DFT results

compound  functional  remark  log10 of the forward rate constant in site⁻¹ s⁻¹ at 200 °C and unit coverages  log10 of the forward rate constant in site⁻¹ s⁻¹ at 300 °C and unit coverages  log10 of the forward rate constant in site⁻¹ s⁻¹ at 400 °C and unit coverages  base-10 logarithm of the per-site reverse rate constant in s⁻¹ at 300 °C and unit coverages
Langmuir–Hinshelwood step AlF(a) + H(a) → Al(a) + HF(a) on the (0001) face of Ru  harmonic transition-state theory on RPBE//rev-vdW-DF2  only an estimate, as no saddle converged  -13.1  -8.3  -4.8  13.1